Relaxed structures from a DFT study of interstitial Ru at the 90° Shockley partial in Si (Fd-3m)

They can include metastable forms and reference structures, such as a clean host or a free molecule. Learned potentials proposed many of the starting structures, and made any amorphous part.

The defect in the dipole's cell (RuSi576, charge -1, net moment 1 μB), relaxed in r2SCAN:
577
Lattice="18.8602 -18.9094 0.0129 21.0645 18.9094 -0.0214 0 0 15.3992" pbc="T T T"
Si 19.637 -16.154 0.017
Si 21.825 -15.349 0.02
Si 15.048 -13.026 0.011
Si 21.738 -12.99 0.015
Si 17.273 -12.223 0.015
Si 23.923 -12.156 0.014
Si 10.542 -9.878 0.015
Si 17.254 -9.853 0.013
Si 23.905 -9.812 0.011
Si 19.48 -9.061 0.013
Si 19.518 -6.699 0.014
Si 26.146 -6.675 0.005
Si 8.26 -5.886 0.01
Si 15.068 -5.902 0.007
Si 21.746 -5.905 0.012
Si 28.361 -5.89 0.027
Si 34.842 -3.666 0.003
Si 15.168 -3.535 0.007
Si 21.855 -3.546 0.012
Si 28.439 -3.531 0.037
Si 3.685 -2.758 0.021
Si 17.441 -2.76 0.008
Si 24.09 -2.752 0.006
Si 17.737 -0.41 0.017
Si 1.088 0.393 0.03
Si 19.976 0.393 -0.001
Ru 31.485 2.156 -0.01
Si 33.961 2.579 0.006
Si 20.253 2.743 0.009
Si 7.338 2.792 0.003
Si 13.74 2.895 0.02
Si 22.501 3.539 0.009
Si 29.283 3.453 0.009
Si 15.948 3.606 0.01
Si 29.342 5.827 0.029
Si 16.011 5.942 0.013
Si 22.614 5.897 0.005
Si 31.594 6.632 -0.001
Si 18.224 6.704 0.006
Si 24.859 6.674 0.008
Si 18.25 9.049 0.008
Si 24.892 9.041 0.003
Si 11.643 9.068 -0.005
Si 13.846 9.837 0.029
Si 20.458 9.841 0
Si 27.127 9.829 0.013
Si 20.428 12.195 -0.001
Si 27.103 12.203 0
Si 16.035 12.918 -0.002
Si 22.636 12.99 -0.004
Si 22.544 15.349 -0.006
Si 18.144 16.09 -0.007
Si 3.353 -0.399 0.081
Si 7.632 0.428 0.072
Si 13.826 12.173 0.064
Si 30.637 -2.677 0.161
Si 13.347 0.612 0.266
Si 31.256 -0.378 0.784
Si 11.133 0.617 1.258
Si 33.432 -0.632 1.701
Si 11.721 -3.428 1.807
Si 10.574 2.869 1.762
Si 16.298 -16.16 1.919
Si 18.504 -15.358 1.937
Si 18.414 -13 1.936
Si 25.024 -12.956 1.924
Si 13.883 -12.264 1.932
Si 20.621 -12.206 1.937
Si 13.891 -9.872 1.927
Si 20.593 -9.85 1.934
Si 27.189 -9.811 1.91
Si 16.128 -9.069 1.938
Si 29.406 -9.081 1.929
Si 9.429 -9.045 1.942
Si 22.801 -9.048 1.937
Si 29.406 -6.759 1.935
Si 16.167 -6.693 1.942
Si 22.832 -6.7 1.935
Si 9.436 -6.641 1.93
Si 18.413 -5.912 1.94
Si 25.045 -5.917 1.93
Si 11.687 -5.828 1.87
Si 25.135 -3.57 1.932
Si 4.838 -3.535 1.95
Si 18.519 -3.547 1.943
Si 33.779 -2.92 1.946
Si 20.771 -2.755 1.934
Si 14.057 -2.704 1.911
Si 27.593 -0.466 1.908
Si 21.046 -0.403 1.918
Si 23.316 0.389 1.872
Si 37.724 0.391 1.915
Si 23.613 2.74 1.923
Si 4.074 2.761 1.934
Si 16.96 2.754 1.94
Si 32.7 3.381 1.902
Si 19.187 3.541 1.936
Si 25.904 3.487 1.914
Si 6.225 3.61 1.907
Si 12.707 3.731 1.924
Si 32.714 5.784 1.912
Si 19.295 5.895 1.932
Si 25.986 5.865 1.923
Si 12.731 6.039 1.934
Si 14.945 6.743 1.937
Si 21.519 6.691 1.929
Si 8.341 6.775 1.864
Si 28.261 9.036 1.941
Si 14.951 9.071 1.948
Si 21.556 9.05 1.929
Si 17.156 9.836 1.935
Si 23.781 9.842 1.926
Si 17.127 12.175 1.937
Si 23.759 12.207 1.925
Si 19.32 12.971 1.931
Si 25.981 13.008 1.927
Si 19.232 15.317 1.927
Si 21.409 16.138 1.92
Si 21.093 18.498 1.931
Si 31.588 -5.962 2.013
Si 27.349 -2.807 1.962
Si 7.061 -2.707 1.957
Si 14.528 -0.375 2.012
Si 4.484 0.414 2.001
Si 16.744 0.399 1.964
Si 30.272 2.56 2.024
Si 28.244 6.644 1.958
Si 31.574 -3.622 2.078
Si 6.796 -0.339 2.108
Si 29.747 0.296 2.441
Si 11.233 -0.343 3.465
Si 34.293 0.331 3.699
Si 9.466 3.688 3.697
Si 15.056 -13.025 3.85
Si 26.087 -9.069 3.843
Si 12.775 -9.038 3.844
Si 12.793 -6.638 3.825
Si 10.661 -2.651 3.755
Si 24.293 -0.406 3.833
Si 36.594 -0.424 3.796
Si 1.112 0.402 3.849
Si 26.511 0.367 3.794
Si 33.96 2.689 3.789
Si 13.679 2.783 3.83
Si 22.513 3.536 3.846
Si 36.19 3.515 3.821
Si 22.625 5.899 3.849
Si 9.448 6.013 3.767
Si 31.61 6.633 3.843
Si 24.872 6.681 3.842
Si 24.909 9.057 3.846
Si 27.146 12.255 3.849
Si 22.625 12.981 3.848
Si 22.528 15.338 3.844
Si 18.121 16.136 3.843
Si 19.638 -16.15 3.864
Si 21.825 -15.346 3.869
Si 21.73 -12.995 3.862
Si 17.279 -12.224 3.859
Si 23.922 -12.196 3.859
Si 10.546 -9.875 3.862
Si 17.258 -9.858 3.858
Si 23.888 -9.853 3.858
Si 19.483 -9.067 3.859
Si 19.52 -6.706 3.859
Si 26.093 -6.743 3.856
Si 28.308 -6.039 3.861
Si 15.054 -5.875 3.865
Si 21.745 -5.909 3.859
Si 8.324 -5.806 3.864
Si 28.33 -3.734 3.876
Si 21.85 -3.553 3.856
Si 34.834 -3.631 3.895
Si 15.128 -3.498 3.872
Si 8.314 -3.391 3.855
Si 3.662 -2.766 3.866
Si 24.077 -2.762 3.853
Si 17.421 -2.747 3.87
Si 3.342 -0.406 3.872
Si 17.72 -0.396 3.925
Si 13.429 0.424 3.904
Si 19.991 0.391 3.876
Si 20.264 2.743 3.858
Si 26.988 2.699 3.872
Si 7.293 2.894 3.858
Si 15.894 3.554 3.859
Si 29.356 5.834 3.907
Si 15.987 5.907 3.862
Si 18.205 6.681 3.855
Si 11.64 6.78 3.854
Si 18.239 9.029 3.855
Si 11.637 9.101 3.861
Si 13.851 9.835 3.875
Si 20.447 9.829 3.855
Si 27.147 9.865 3.855
Si 13.836 12.162 3.903
Si 20.42 12.182 3.854
Si 16.028 12.942 3.871
Si 30.467 -2.877 4.048
Si 29.33 3.439 3.956
Si 7.707 0.605 4.123
Si 29.872 -0.658 4.613
Si 9.909 0.61 5.125
Si 27.661 -0.627 5.561
Si 10.442 2.855 5.63
Si 11.711 -3.439 5.74
Si 33.418 -0.438 5.717
Si 37.714 0.391 5.712
Si 8.354 6.75 5.718
Si 21.116 18.507 5.748
Si 16.29 -16.161 5.776
Si 18.5 -15.363 5.789
Si 18.407 -13.004 5.788
Si 25.02 -12.944 5.798
Si 13.936 -12.219 5.779
Si 20.616 -12.214 5.789
Si 20.583 -9.858 5.788
Si 13.912 -9.841 5.768
Si 27.193 -9.827 5.764
Si 9.429 -9.052 5.788
Si 16.147 -9.056 5.782
Si 22.791 -9.065 5.783
Si 29.399 -9.062 5.8
Si 9.434 -6.65 5.786
Si 16.18 -6.688 5.779
Si 22.813 -6.72 5.786
Si 29.399 -6.741 5.809
Si 25.023 -5.95 5.782
Si 18.424 -5.911 5.784
Si 11.682 -5.837 5.764
Si 18.532 -3.552 5.783
Si 25.08 -3.618 5.787
Si 4.823 -3.549 5.781
Si 27.287 -2.91 5.782
Si 20.782 -2.757 5.784
Si 33.711 -2.802 5.789
Si 7.032 -2.709 5.771
Si 14.018 -2.699 5.82
Si 21.058 -0.406 5.795
Si 4.326 0.408 5.822
Si 16.585 0.405 5.849
Si 23.295 0.399 5.778
Si 16.944 2.748 5.787
Si 23.591 2.749 5.779
Si 4.076 2.772 5.782
Si 19.179 3.532 5.777
Si 25.865 3.523 5.771
Si 32.861 3.494 5.768
Si 6.232 3.63 5.801
Si 12.654 3.588 5.757
Si 12.699 5.934 5.765
Si 19.291 5.89 5.778
Si 25.97 5.89 5.776
Si 32.779 5.87 5.767
Si 14.91 6.704 5.785
Si 21.518 6.682 5.773
Si 28.225 6.667 5.801
Si 14.932 9.046 5.799
Si 21.556 9.041 5.775
Si 28.255 9.051 5.784
Si 17.146 9.807 5.781
Si 23.78 9.832 5.771
Si 17.127 12.146 5.78
Si 23.754 12.197 5.769
Si 19.311 12.98 5.774
Si 25.973 12.998 5.77
Si 19.225 15.337 5.77
Si 21.411 16.143 5.769
Si 31.607 -6.006 5.853
Si 31.586 -3.688 5.912
Si 6.533 -0.374 5.883
Si 14.263 -0.337 5.95
Si 30.632 2.678 5.865
Si 31.232 0.372 6.188
Si 9.817 -0.373 7.31
Si 10.412 -2.682 7.597
Si 26.753 0.331 7.56
Si 34.519 0.364 7.606
Si 9.461 3.678 7.59
Si 9.439 6.001 7.645
Si 19.637 -16.152 7.716
Si 21.825 -15.35 7.719
Si 15.066 -13.006 7.713
Si 21.735 -12.992 7.715
Si 17.287 -12.21 7.716
Si 23.92 -12.161 7.715
Si 10.547 -9.875 7.715
Si 17.259 -9.844 7.714
Si 23.898 -9.82 7.712
Si 12.783 -9.062 7.697
Si 19.485 -9.057 7.714
Si 26.106 -9.036 7.69
Si 12.814 -6.675 7.675
Si 19.518 -6.697 7.715
Si 26.13 -6.696 7.706
Si 8.261 -5.884 7.709
Si 15.069 -5.903 7.707
Si 21.746 -5.906 7.713
Si 28.344 -5.928 7.73
Si 28.39 -3.583 7.74
Si 34.816 -3.641 7.687
Si 8.189 -3.51 7.699
Si 15.168 -3.536 7.707
Si 21.851 -3.546 7.715
Si 3.686 -2.756 7.72
Si 17.441 -2.761 7.708
Si 24.085 -2.756 7.709
Si 17.734 -0.41 7.717
Si 24.438 -0.412 7.651
Si 36.732 -0.416 7.663
Si 1.096 0.396 7.73
Si 19.973 0.392 7.7
Si 20.247 2.742 7.705
Si 27.011 2.693 7.659
Si 34.009 2.7 7.71
Si 7.337 2.792 7.702
Si 13.738 2.896 7.719
Si 29.324 3.429 7.714
Si 22.493 3.539 7.699
Si 36.221 3.537 7.701
Si 15.945 3.608 7.709
Si 29.355 5.828 7.711
Si 16.009 5.945 7.711
Si 22.612 5.897 7.701
Si 31.608 6.631 7.695
Si 11.643 6.744 7.687
Si 18.224 6.701 7.704
Si 24.855 6.678 7.699
Si 18.25 9.045 7.706
Si 24.891 9.044 7.7
Si 11.642 9.067 7.697
Si 13.849 9.828 7.733
Si 20.457 9.842 7.699
Si 27.124 9.836 7.707
Si 20.427 12.197 7.697
Si 27.103 12.209 7.698
Si 16.026 12.933 7.692
Si 22.635 12.991 7.695
Si 22.545 15.35 7.693
Si 18.112 16.128 7.691
Si 3.359 -0.397 7.782
Si 7.634 0.429 7.772
Si 13.829 12.159 7.769
Si 30.605 -2.846 7.866
Si 13.347 0.612 7.966
Si 31.151 -0.602 8.376
Si 11.134 0.617 8.958
Si 33.357 -0.615 9.376
Si 11.721 -3.428 9.507
Si 10.574 2.868 9.462
Si 16.319 -16.153 9.642
Si 18.52 -15.351 9.644
Si 18.418 -12.994 9.64
Si 25.023 -12.957 9.626
Si 13.892 -12.268 9.639
Si 20.626 -12.201 9.639
Si 13.889 -9.874 9.631
Si 20.596 -9.845 9.636
Si 27.188 -9.814 9.612
Si 16.129 -9.071 9.641
Si 29.405 -9.087 9.633
Si 9.43 -9.044 9.639
Si 22.805 -9.043 9.638
Si 29.404 -6.766 9.643
Si 16.165 -6.694 9.643
Si 22.837 -6.693 9.637
Si 9.435 -6.64 9.629
Si 18.412 -5.913 9.641
Si 25.052 -5.907 9.632
Si 11.688 -5.828 9.569
Si 25.146 -3.556 9.635
Si 4.839 -3.535 9.648
Si 18.517 -3.548 9.645
Si 33.759 -2.907 9.632
Si 20.768 -2.756 9.637
Si 14.057 -2.704 9.611
Si 21.04 -0.404 9.62
Si 27.611 -0.427 9.594
Si 23.309 0.387 9.574
Si 37.725 0.397 9.609
Si 23.597 2.739 9.61
Si 4.075 2.761 9.634
Si 16.958 2.755 9.638
Si 32.731 3.369 9.638
Si 19.185 3.54 9.634
Si 25.881 3.495 9.594
Si 6.225 3.609 9.607
Si 12.707 3.731 9.625
Si 32.715 5.787 9.622
Si 19.294 5.894 9.63
Si 25.976 5.872 9.614
Si 12.731 6.039 9.635
Si 28.236 6.646 9.639
Si 14.946 6.742 9.64
Si 21.518 6.691 9.626
Si 8.34 6.772 9.566
Si 21.556 9.049 9.625
Si 28.26 9.04 9.627
Si 17.157 9.834 9.628
Si 23.78 9.842 9.624
Si 17.127 12.173 9.623
Si 23.759 12.207 9.623
Si 19.316 12.98 9.622
Si 25.981 13.009 9.625
Si 19.223 15.33 9.613
Si 21.406 16.139 9.615
Si 21.094 18.498 9.622
Si 31.596 -5.998 9.73
Si 27.364 -2.783 9.667
Si 7.062 -2.706 9.657
Si 14.527 -0.375 9.712
Si 4.488 0.415 9.701
Si 16.744 0.4 9.664
Si 30.371 2.653 9.693
Si 14.952 9.07 9.654
Si 31.577 -3.671 9.806
Si 6.799 -0.339 9.807
Si 29.805 0.353 10.017
Si 11.233 -0.343 11.165
Si 34.283 0.308 11.39
Si 9.466 3.687 11.398
Si 26.094 -9.057 11.544
Si 12.772 -9.04 11.546
Si 12.791 -6.639 11.525
Si 10.66 -2.651 11.455
Si 24.297 -0.406 11.531
Si 36.594 -0.431 11.478
Si 1.114 0.402 11.542
Si 26.516 0.369 11.487
Si 13.68 2.782 11.531
Si 22.51 3.536 11.543
Si 36.194 3.509 11.538
Si 22.623 5.9 11.547
Si 9.448 6.012 11.468
Si 24.87 6.68 11.543
Si 24.909 9.056 11.544
Si 20.421 12.181 11.545
Si 27.146 12.252 11.545
Si 22.626 12.98 11.545
Si 22.528 15.337 11.539
Si 18.126 16.131 11.538
Si 19.645 -16.149 11.57
Si 21.83 -15.343 11.571
Si 15.054 -13.029 11.562
Si 21.733 -12.991 11.564
Si 17.278 -12.226 11.563
Si 23.925 -12.19 11.56
Si 10.542 -9.879 11.56
Si 17.258 -9.859 11.561
Si 23.895 -9.845 11.559
Si 19.484 -9.066 11.561
Si 19.521 -6.706 11.56
Si 26.106 -6.726 11.557
Si 28.321 -6.011 11.564
Si 15.052 -5.876 11.566
Si 21.746 -5.907 11.561
Si 8.324 -5.807 11.563
Si 28.359 -3.697 11.579
Si 21.852 -3.553 11.558
Si 34.844 -3.647 11.566
Si 15.126 -3.498 11.572
Si 8.313 -3.391 11.555
Si 3.661 -2.767 11.563
Si 24.08 -2.759 11.555
Si 17.419 -2.747 11.57
Si 3.343 -0.406 11.568
Si 17.719 -0.396 11.626
Si 13.429 0.424 11.604
Si 19.99 0.391 11.578
Si 20.262 2.743 11.555
Si 26.927 2.706 11.555
Si 33.968 2.67 11.551
Si 7.293 2.894 11.559
Si 29.232 3.467 11.571
Si 15.896 3.553 11.561
Si 15.989 5.906 11.563
Si 29.333 5.854 11.594
Si 31.601 6.626 11.554
Si 18.206 6.681 11.554
Si 11.64 6.778 11.556
Si 18.239 9.029 11.552
Si 11.638 9.099 11.565
Si 13.853 9.83 11.586
Si 20.448 9.827 11.55
Si 27.147 9.861 11.551
Si 13.839 12.156 11.624
Si 16.033 12.93 11.557
Si 30.491 -2.809 11.742
Si 7.706 0.604 11.825
Si 29.942 -0.528 12.258
Si 9.908 0.609 12.826
Si 27.717 -0.575 13.248
Si 10.443 2.854 13.33
Si 11.71 -3.439 13.44
Si 33.517 -0.538 13.42
Si 37.716 0.381 13.403
Si 30.516 2.859 13.414
Si 8.355 6.755 13.418
Si 21.118 18.505 13.438
Si 16.286 -16.171 13.492
Si 18.496 -15.368 13.492
Si 18.407 -13.008 13.491
Si 25.023 -12.941 13.498
Si 13.924 -12.218 13.484
Si 20.616 -12.212 13.49
Si 20.587 -9.855 13.489
Si 13.91 -9.842 13.47
Si 27.197 -9.82 13.464
Si 9.426 -9.054 13.488
Si 16.144 -9.056 13.483
Si 22.796 -9.057 13.483
Si 29.401 -9.054 13.499
Si 9.433 -6.652 13.485
Si 16.179 -6.688 13.48
Si 22.824 -6.709 13.486
Si 29.404 -6.73 13.51
Si 18.423 -5.91 13.483
Si 25.036 -5.929 13.481
Si 11.68 -5.837 13.463
Si 4.822 -3.553 13.48
Si 18.532 -3.551 13.482
Si 25.109 -3.592 13.485
Si 27.321 -2.864 13.481
Si 33.755 -2.869 13.482
Si 20.782 -2.755 13.483
Si 7.031 -2.71 13.471
Si 14.017 -2.699 13.52
Si 21.064 -0.406 13.495
Si 4.322 0.407 13.522
Si 16.585 0.405 13.549
Si 23.303 0.399 13.479
Si 16.948 2.748 13.487
Si 4.078 2.772 13.483
Si 23.584 2.751 13.478
Si 19.183 3.534 13.479
Si 25.851 3.523 13.484
Si 32.807 3.497 13.474
Si 6.234 3.632 13.502
Si 12.655 3.586 13.457
Si 12.7 5.932 13.466
Si 19.293 5.892 13.479
Si 25.966 5.89 13.478
Si 32.769 5.865 13.477
Si 14.912 6.7 13.488
Si 21.521 6.682 13.474
Si 28.221 6.666 13.513
Si 14.934 9.04 13.504
Si 21.556 9.042 13.474
Si 28.252 9.049 13.482
Si 17.148 9.806 13.478
Si 23.781 9.83 13.472
Si 17.129 12.144 13.475
Si 23.754 12.195 13.468
Si 19.317 12.968 13.468
Si 25.974 12.993 13.469
Si 19.235 15.319 13.46
Si 21.415 16.14 13.465
Si 31.599 -5.964 13.558
Si 31.585 -3.63 13.626
Si 6.53 -0.375 13.583
Si 14.263 -0.337 13.65
Si 31.4 0.37 13.837
Si 9.815 -0.374 15.01
Si 10.41 -2.683 15.297
Si 24.456 -0.409 15.35
Si 26.778 0.34 15.265
Si 34.603 0.297 15.308
Si 9.462 3.679 15.289
Si 9.44 6.002 15.344
Si 12.779 -9.061 15.396
Si 26.114 -9.02 15.388
Si 12.812 -6.675 15.375
Si 8.187 -3.512 15.399
Si 36.788 -0.469 15.361
Si 27.011 2.699 15.367
Si 36.151 3.508 15.387
Si 11.643 6.745 15.386
